Computed values

WC+SOC gives InN4Sc2Y (#10) a directional harmonic mean hole mass ⟨1/m_h*⟩⁻¹ of 0.397 mₑ.
WC gives N2VZr (#164) a net spin moment of 0.25 Bohr magnetons per atom.
HSE06@PBE predicts that F3I (#36) has a theoretical band-gap energy of 3.24 eV.
AM05 predicts that Co2MnNi4Pd (#25) has a D(E) averaged from about 0.2 eV below to about 0.2 eV above E_F of 1.568 states/eV per atom, a spin polarization P close to the Fermi level of -19.02 % and a maximum atom-resolved spin moment of 2.509 Bohr magnetons.
SevenNet-l3i5 (machine-learned potential) predicts that AlIn3O6 (#146) ((11-20)-plane biaxial strain: -2.4%) has a strain energy per atom of 11.71 meV/atom and a direction-averaged in-plane stress σ_ip (positive for tension) of -6.751 GPa.
PBE gives S2ScTl (#194) a directional harmonic mean hole mass ⟨1/m_h*⟩⁻¹ of 0.341 mₑ.
PBEsol gives KBe2BO3F2 (R32) (started as C2) a static k value of 5.7.
r2SCAN predicts that NaPSe2 (#12) has a directional harmonic mean hole mass ⟨1/m_h*⟩⁻¹ of 1.255 mₑ.